Simulation summary

At the r2SCAN+rVV10 level, K2NpPuTe4 (P2/m) shows a formation energy per atom of -1.42 eV per atom.
At the r2SCAN level, B1 Br1 O3 Pb2 (P321, No. 150) shows a 2p orbital population per O atom (occupied states) of 4.9, a normalized first moment of the occupied O 2p projected density of states about the VBM of -3.18 eV, a 4p orbital population per Br atom (occupied states) of 5.5 and a normalized first moment of the occupied Br 4p projected density of states about the VBM of -1.12 eV.
According to r2SCAN+rVV10, Ce3 Np1 S8 Tl4 (R-3m, No. 166) has an electron density-of-states effective mass of 11 m0, a 300 K effective density of conduction-band states NC of 8.7e+20 cm^-3, a ΔE to next CB (same spin) of 0.00 eV, a spin splitting between the conduction band edges of 0.23 eV, a hole density-of-states effective mass of 20 m0 and a VB effective density of states at 300 K of 2.3e+21 cm^-3.
At the r2SCAN level, As1 C1 N1 Ti3 (P-3m1, No. 164) shows an imaginary part of the dielectric constant due to interband transitions at 0.5 eV of 84, an imaginary part of the dielectric constant due to interband transitions at 0.75 eV of 71, an imaginary part of the dielectric constant due to interband transitions at 1 eV of 55, an imaginary part of the dielectric constant due to interband transitions at 1.25 eV of 31, an imaginary part of the dielectric constant due to interband transitions at 1.5 eV of 28 and an imaginary part of the dielectric constant due to interband transitions at 2 eV of 18.